First-principles data

At the r2SCAN+U level, BaMo2(P2O7)2 in C2/c shows an E_form of -2.58 eV per atom.

According to DFT (r2SCAN), MnAl3N4 in P-4m2 has a mean atomic volume of 10.7 Å3/atom.

At the DFT (r2SCAN) level, Cs6Ti7Te14 in R-3 shows a density ρ of 5.26 g/cm³, an E_compound − E_competing phases of 77 meV/atom, an atomisation energy per atom of 3.55 eV per atom and a N(E_F) of 0.29 per eV per atom.

At the DFT (r2SCAN) level, the (0 0 1) facet of SnPO3Cl3 in P-1 shows a specific surface energy of 0.01 J/m^2.

At the DFT (r2SCAN) level, the (1 2 1) facet of TaNb4Mn4P4 in I4/m shows an electron work function of 4.11 eV.

According to r2SCAN+rVV10, SnMoO3 in P-1 has a density ρ of 5.80 g/cm³, an E_compound − E_competing phases of 107 meV/atom, an atomisation energy per atom of 5.38 eV per atom and a N(E_F) of 0.01 per eV per atom.

According to DFT (r2SCAN), the (0 1 0) facet of MnCo3 in Immm has a specific surface energy of 2.40 J/m^2.

According to DFT (r2SCAN), FeIr5 in Cmmm has a G-modulus of 192 GPa and an elastic modulus of 482 GPa.

At the DFT (r2SCAN) level, Rb2TlGaO4 in I-4 shows a mean atomic volume of 18.1 Å3/atom.

According to hybrid DFT (HSE06), CaRu2O5 in Pnma has a largest atom-resolved magnetic moment of 0.77 μ_B and a spontaneous magnetization of 0.00 T.

At the DFT (r2SCAN) level, K2Pt3TiCl12 in P-1 shows a mean atomic volume of 27.1 Å3/atom.

According to hybrid DFT (HSE06), NiMo2O6 in P42/mnm has a largest atom-resolved magnetic moment of 1.65 μ_B, a spontaneous magnetization of 0.00 T and a min(E_non-FM) − E_FM of -7 meV per magnetic atom.

At the DFT (r2SCAN) level, Y6Mn3Ni7Ga2 in C2/m shows a mean atomic volume of 16.7 Å3/atom.

According to r2SCAN+rVV10, GeBPO5 in P212121 has an E_form of -2.18 eV per atom.

At the DFT (r2SCAN) level, MoMnC in Pna21 shows a mean atomic volume of 11.7 Å3/atom.

At the DFT (r2SCAN) level, CaZnSnN2 in Pbcn shows a magnetic moment per atom of 0.00 μB/atom.

At the r2SCAN+U level, ZnFe4GaO8 in R3m shows a calculated minimum direct energy gap of 0.71 eV.

According to hybrid DFT (HSE06), MgHg4Zn3S8 in P-4 has a calculated energy band gap of 1.81 eV.

According to derived from r2SCAN and from diffusion Monte Carlo on cohesion (with LDA's fixed nodes), kyanite (Al2SiO5) has a cohesive energy per unit volume from diffusion Monte Carlo of 0.703 eV/Å³.

According to DFT (r2SCAN), Ni9N in P312 has an E_form of 0.04 eV per atom.

At the derived from the RPA on formation and cohesion (on r2SCAN's orbitals) level, SrLaYHfO6 in P21 shows a RPA formation energy per O atom of -6.18 eV.

At the hybrid DFT (HSE06) level, Na3AcOs2Si2O12 in Pn-3 shows a largest atom-resolved magnetic moment of 1.35 μ_B, a spontaneous magnetization of 0.00 T and a min(E_non-FM) − E_FM of -65 meV per magnetic atom.

At the r2SCAN+rVV10 level, BaSe in Immm shows a magnetic moment per atom of 0.00 μB/atom.

At the DFT (r2SCAN) level, the (0 0 1) facet of CsK2LiGe3Si in Pnma shows an ionization potential (IP) of 2.31 eV.